Computed values

formula  space group  method  lattice constant a [Å]  lattice constant b [Å]  lattice constant c [Å]  density [g/cm³]  mean distance to the nearest neighbour [Å]
BaNa₂GeSSe₃  Cm  HSE06 hybrid DFT  8.045  10.83  6.409  3.982  2.527